Simulation summary

DFT-r2SCAN gives MgAgAl (Amm2) a net magnetization of 0.00 Bohr magnetons per atom.
r2SCAN+rVV10 predicts that CsBr2F (P4mm) has a net magnetization of 0.00 Bohr magnetons per atom.
DFT-r2SCAN predicts that Lu3B2N2 (R-3m) has a net magnetization of 0.00 Bohr magnetons per atom.
DFT-r2SCAN predicts that NaMgBO$_3$ (C2/c, monoclinic) has a net magnetization of 0.00 Bohr magnetons per atom.
DFT-r2SCAN predicts that K$_4$Au$_7$Ge$_2$ (R-3m, rhombohedral) has a net magnetization of 0.00 Bohr magnetons per atom.
DFT-r2SCAN predicts that Na$_3$MoO$_4$Cl (P-43m, cubic) has a net magnetization of 0.00 Bohr magnetons per atom.
r2SCAN+rVV10 predicts that RbPt (Cmcm, orthorhombic) (remark: the magnetic order is undecided) has a net magnetization of 0.06 Bohr magnetons per atom.
DFT-r2SCAN predicts that Ca3Ag3AuP2 (P-62m) has a net magnetization of 0.06 Bohr magnetons per atom.
DFT-r2SCAN predicts that MnRhAs (P-62m, hexagonal) has a net magnetization of 0.00 Bohr magnetons per atom.
DFT-r2SCAN predicts that Rb$_2$Th$_2$P$_3$F (R-3m, rhombohedral) has a net magnetization of 0.00 Bohr magnetons per atom.
r2SCAN+rVV10 gives ZnNbVO6 (Cm) a net magnetization of 0.00 Bohr magnetons per atom.
r2SCAN+rVV10 gives NaSn$_2$S (R-3m, rhombohedral) a net magnetization of 0.00 Bohr magnetons per atom.